Computed values

Crystal & Space group & Case & Functional & Remark & Result \\
\hline
InGaZnO4 & P2/m & Ag on Ga's site, Ga and Zn ordered in rows, charge -1, spin 1/2, about Cs symmetry, nucleus: Ga with 5 O at 1.90 to 1.97 Å, 3.08 Å from the atom with the most spin & HSE06 & - & quadrupole coupling eQVzz/h of ⁶⁹Ga -10.8 MHz; field-gradient asymmetry η 0.68; net spin on the atom (in its Voronoi cell) -0.002 electrons; net s spin on the atom (in its PAW sphere) -0.002 electrons; net p spin on the atom (in its PAW sphere) -0.001 electrons \\
HCl attack on a MoO2(OH)-OMoO2OH cluster representing MoO3 with Mo–O bond rupture in aqueous medium & - & 1 M pre-complexed etchant, +3 explicit H2O, new metal-ligand bond forms first & r2SCAN-D4/SMD//B3LYP-D4 & this method missed its lab check; includes the metal's uptake of water; the metal may hold too few waters; forms with a further bridge, which can be much lower, were left out & Gibbs energy of the product complex relative to the separated reactants (25 °C) -1.8 kJ/mol \\
β-SiC & - & point defect Ti_C, charge state +2, off-site Ti (interstitial–vacancy-like), free-carrier scattering neglected, defect concentration 1×10²⁰ cm⁻³ & r2SCAN + T-matrix and Boltzmann transport & this method missed its lab check on dopants that give free carriers; may not be converged in the phonon mesh & lattice thermal conductivity at 300 K (with only the defect's mass change) 303 W/(m K) \\
As2Se3 & C2/m & interstitial C & HSE06 & - & distance from the C atom to its nearest neighbour, As (charge +4) 1.94 Å; distance from the C atom to its nearest neighbour, Se (charge +2) 1.95 Å; distance from the C atom to its nearest neighbour, Se (charge -2) 1.90 Å \\
hydroxylated monoclinic HfO2 (-111) facet with 2.3 terminal OH and 2.3 μ-OH groups per nm² & - & O atom (bonded to C and Si; accepting an H bond from O) of intact adsorbed (3-aminopropyl)triethoxysilane, coverage 0.76 × 10¹⁴ cm⁻² & r2SCAN ΔSCF on r2SCAN+rVV10 geometries & not checked against measurements; partly dissociated, with a bond stretched by over 18%; a bond of the surface opens & core-level O 1s binding-energy shift (relative to O bonded to C and Si in gaseous APTES) -0.36 eV; initial-state part of the O 1s shift (relative to O bonded to C and Si in gaseous APTES) 0.79 eV; final-state (screening) part of the O 1s shift (relative to O bonded to C and Si in gaseous APTES) -1.15 eV \\
TiO2:La,Cl (rutile, 1 La_Ti + 1 Cl_O in 8 f.u.) & - & energetically preferred among the configurations studied, free of stress, space group No. 44 (Imm2), a ≤ b (ideal rutile host axes) & PBEsol on r2SCAN+rVV10 geometries & this method missed its lab check & optical permittivity along a 5.81; optical permittivity along b 5.81; optical permittivity along c 6.49 \\
polar orthorhombic (Pca21) HfO2 with Si on 6.25% of the cation sites & - & (111) film at +2% biaxial strain, one quasi-random Hf30Si2O64 cell & r2SCAN+rVV10 & not checked against measurements; the polar phase is strongly distorted & calculated band gap (counting any defect levels) 4.86 eV \\
unmodified copper (100) & - & ordered monolayer of the phosphonic acid C12H11O3P (R-PO(OH)2 → RPO3H* + ½ H2, R = biphenyl-4-yl), 4.51 molecules per square nanometre, with 2 in the computational cell & optB88-vdW on rev-vdW-DF2 geometries & not checked against measurements & reaction energy per molecule (from the uncoated surface and the gas, negative if favourable) -2.71 eV \\
Cl-covered Si(110) & - & reaction H(g) + Cl* → HCl(g) (abstraction by a radical) at a surface Si atom, 1.25 nm² cell & RPBE//r2SCAN+rVV10 & not checked against measurements; includes the strain of a crowded layer & adsorption energy before reaction (negative if bound) 0.08 eV; reaction energy (from the separated reactants to the separated products) -1.52 eV; reaction energy (from the separated reactants to the adsorbed products, before desorption) -1.38 eV; desorption energy of the gaseous product -0.13 eV \\
a-SiO2 (4.1 OH/nm²) & - & band of the Si-O stretch of O bonded to Hf and Si (mixed with the symmetric Hf-O stretch of O bonded to Hf and Si; the higher in wavenumber of 2 such; one mode per cell) at the reacting site after the step O-H* + O-HfCl3* → (O)2HfCl2* + HCl (earlier: HfCl4 binds at O-H and loses Cl as HCl), cell area 1.5 nm² & PBEsol & not checked against measurements; one small patch, and a learned potential made the glass; the product may have lower forms & infrared intensity (per cell, field normal to the surface) 370 km/mol \\
gas-phase reaction GeH3(OiPr) → GeH3 + OiPr & - & - & CCSD(T)//PBE0-D3(BJ) & not checked against measurements & bond dissociation enthalpy at 298 K 374.2 kJ/mol \\
O dangling bond backed by one Hf near the amorphous HfO2/monolayer WS2 interface & - & at a depth of 2.0 Å in amorphous HfO2 from interface 1 & HSE06+D3(BJ) & one site in one model; a metastable level; this method missed its lab check & transition level above valence band of monolayer WS2 (+1/0) 0.47 eV; transition level above valence band of monolayer WS2 (0/-1) 0.41 eV \\
two-atom system of uncharged Co and Hg in free space & - & lowest-energy state found, zero impact parameter, as a function of c.m. collision energy & scalar-relativistic MP2 & not checked against measurements; less sure, as one determinant describes the pair poorly & distance of closest approach (at 30 eV) 1.416 Å; distance of closest approach (at 100 eV) 1.129 Å; distance of closest approach (at 300 eV) 0.884 Å \\
ZrCl4 on Ge(100)-(2×1) with each dimer atom capped by a single Cl & - & not dissociated, surface concentration 0.78E14 cm-2 & r2SCAN+rVV10 & - & net Bader charge on the adsorbate -0.03 e; vacuum level shift on adsorption 0.33 eV \\
NbSi2 & P6_222, hexagonal & niobium atoms randomly occupying silicon lattice sites, c = 5.8/100 per lattice site, or 9% relative to Si sites only & PBEsol & - & root-mean-square displacement of the atoms from their lattice sites 0.08 Å; largest principal strain against the perfect crystal at equal volume (in any cell, uncertain by up to 2 points) 1.1 % \\
w-GaN:Sb with Sb at 25% of cation sites & - & fully relaxed Ga36Sb12N48 supercell, one special quasi-random structure & LDA & not checked against measurements & lattice constant a 3.282 Å; lattice constant c 5.266 Å \\
the reaction Al(Me-amd)I* → Al(Me-amd)* + I* on Al/Ir-terminated IrAl(110) & - & Me-amd: N,N'-dimethylacetamidinate & optB88-vdW//rev-vdW-DF2 & the same calculation in rev-vdW-DF2 missed its lab check & activation barrier from the adsorbed reactant 0.12 eV \\
Cl-covered Si0.5Ge0.5(001)-(2×1) under −2.0% epitaxial strain, commensurate with Si & - & reaction SiCl2(g) + Cl* → SiCl3* (insertion in a surface bond) at a surface Si atom, 2.36 nm² surface cell & rev-vdW-DF2//r2SCAN+rVV10 & not checked against measurements; one random arrangement of the alloy & adsorption energy before reaction (negative if bound) -0.28 eV; reaction energy (from the separated reactants to the product) -1.34 eV \\
clean Ru(0001) vs. methylated amorphous SiO2 as a proxy for SiOCH, with Si-CH3 and OH densities of 2.8 and 1.4 nm⁻² & - & initial uptake of RuO4 with no inhibitor, precursor supplied at 10 Pa & transition-state theory on r2SCAN+rVV10 (no better than guessing on published processes) & this method missed its lab check on sticking probabilities; first steps on ideal surfaces, not a film's selectivity; one patch of a glass that a learned potential made; the slab may have a lower form; this approach missed its lab check on selectivity; uptake on Ru(0001) may be too high; uptake on SiOCH may be too low & log10 of the uptake rate on Ru(0001) over that on SiOCH (150 °C) 13.2; log10 of the uptake rate on Ru(0001) over that on SiOCH (250 °C) 11.5; log10 of the uptake rate on Ru(0001) over that on SiOCH (350 °C) 10.2 \\
β-Si3N4 (0001) surface with NH2 and NH densities of 6.0 and 6.0 nm⁻², respectively & - & reaction N-H* + GaMe3 → N-GaMe2* + CH4 (first ligand exchange), 1.50 nm² surface cell & r2SCAN+rVV10 & not checked against measurements & adsorption energy before reaction (negative if bound) -1.08 eV; reaction energy (from the separated reactants to the separated products) -0.95 eV; reaction energy (from the separated reactants to the adsorbed products, before desorption) -1.11 eV; desorption energy of the gaseous product 0.17 eV \\
CuAl2 & I4/mcm & randomly placed interstitial N atoms, 11.9 per 100 lattice sites, atoms at rest, averaged over directions & r2SCAN + Kubo-Greenwood on PBEsol geometries & not checked against measurements; a cell changed shape, which a film might not allow & residual resistivity 79.6 μΩ cm; residual resistivity per defect concentration 6.7 μΩ cm per % of sites \\
bare W(110) & - & (cyclopentadienyl)tris(dimethylamido)hafnium adsorbed on a full inhibitor layer of isopropanol (bound by iPrOH → C3H7O* + ½ H2; 4.0 per nm²), less one molecule per cell,, 1.48 nm² cell & transition-state theory on optB88-vdW//r2SCAN+rVV10 & not checked against measurements; with estimated vibrations & Arrhenius activation energy of molecular desorption (250 °C) 0.82 eV; log10 of the rate constant of molecular desorption in s⁻¹ (150 °C) 9.4; log10 of the rate constant of molecular desorption in s⁻¹ (250 °C) 11.2; log10 of the rate constant of molecular desorption in s⁻¹ (350 °C) 12.5 \\
Mo(110) (clean surface) & - & Si atom (bonded to 4 O, and to Mo of the surface) of intact adsorbed Si(OEt)4, coverage 0.89 × 10¹⁴ cm⁻² & r2SCAN ΔSCF on r2SCAN+rVV10 geometries & its lab check passed, but had no case like this; partly dissociated, with a bond stretched by over 18% & core-level Si 2p3/2 binding energy (from the Fermi level, calibrated to one measured line) 101.57 eV \\
single Ca atom on suspended graphene with a one-ring pore (six C atoms removed) and N substituted at its 6 rim sites & - & relaxed adsorption geometry & r2SCAN+rVV10 & this method missed its lab check & distance from the sheet's mid-plane 0.00 Å \\